With rev-vdW-DF2, we obtain for BiAs in C2/m a density of states within about 0.4 eV of the Fermi level of 0.231 states/eV per atom.
With MACE-MPA-0 (machine-learned potential), we obtain for a neutral missing Mn atom (v_Mn) (next to 4 Mn and 4 Si) in inverse Heusler Mn₂CoSi in F-43m (32-atom cell, from the pure elements) a defect formation energy of 0.9 eV.